First-principles data

PBEsol + Boltzmann transport with a constant mean free path run on HfGa2-type TiAl2, crystal structure from r2SCAN (remark: not checked against measurements) finished: orbital magnetoresistance with the field perpendicular to the current (three-axis average, field × mean free path = 100 T nm) = 2.2 %, orbital magnetoresistance with the field perpendicular to the current (three-axis average, field × mean free path = 1000 T nm) = 54 %, longitudinal orbital magnetoresistance Δρ/ρ at Bℓ = 100 T nm, averaged over three axes = 1.0 %, longitudinal orbital magnetoresistance Δρ/ρ at Bℓ = 1000 T nm, averaged over three axes = 26 %
HSE06 + Boltzmann transport with a constant mean free path run on Sc3Ni4Ge4 [No. 71], structure optimized with r2SCAN, axes chosen so that c > b > a (remark: not checked against measurements) finished: orbital magnetoresistance with the field perpendicular to the current (three-axis average, field × mean free path = 100 T nm) = 3.1 %, orbital magnetoresistance with the field perpendicular to the current (three-axis average, field × mean free path = 1000 T nm) = 62 %, longitudinal orbital magnetoresistance Δρ/ρ at Bℓ = 100 T nm, averaged over three axes = 1.5 %, longitudinal orbital magnetoresistance Δρ/ρ at Bℓ = 1000 T nm, averaged over three axes = 27 %